Calculated properties

When BiLi2NaBr6 (R-3, No. 148) is calculated with MS1, the conduction-band effective mass is 1.06 m_0.
We ran r2SCAN on ZnCd4S4Te (I-4) and found that its conduction-band effective mass is 0.14 m_0.
We ran PBEsol on SrTeF6 (C2/m) (remark: doubtful) and found that its conduction-band effective mass is 1.15 m_0.
When Li2ThSr2Te5 (C2/m, No. 12) is calculated with r²SCAN+SOC, the conduction-band effective mass is 0.50 m_0.
We ran r2SCAN on Sn2MgCaO6 (Imm2, No. 44) and found that its conduction-band effective mass is 0.33 m_0.
We ran PBEsol on AuCa2O2Br (R-3m, No. 166) and found that its conduction-band effective mass is 0.54 m_0.
When wurtzite-kesterite silver zinc tin sulfide is calculated with r2SCAN, the conduction-band effective mass is 0.16 m_0.
When TlCdInBr6 (P312) is calculated with PBEsol, the conduction-band effective mass is 0.84 m_0.